Simulation summary

Task: estimate the CCSD(T)//ωB97X-D3(BJ) result for the gas-phase ligand-exchange reaction PtF₆ + Ga(CH₃)₃ → Pt(CH₃)F₅ + Ga(CH₃)₂F (remark: not checked against measurements; a large T1 diagnostic; a species has a lower, rearranged form; strong spin-orbit coupling is left out; a species is a high-lying triplet, not what would really form).
Answer: H(products) − H(reactants) at 298 K -231.3 kJ/mol

Task: estimate the ωB97M-V//ωB97X-D3(BJ) result for gas-phase GeH₄ activation by Rh(CH₂CHCH₂)(CO)₂ through oxidative addition to yield RhH(CH₂CHCH₂)(GeH₃)(CO)₂ (remark: this method missed its lab check on transition metals' reaction enthalpies; a species has a lower, rearranged form).
Answer: H(products) − H(reactants) at 298 K -21.7 kJ/mol, Gibbs free energy change for the reaction at 100 °C and 1 bar 32.4 kJ/mol, Gibbs free energy change for the reaction at 200 °C and 1 bar 47.3 kJ/mol, Gibbs free energy change for the reaction at 300 °C and 1 bar 62.0 kJ/mol and Gibbs free energy change for the reaction at 400 °C and 1 bar 76.6 kJ/mol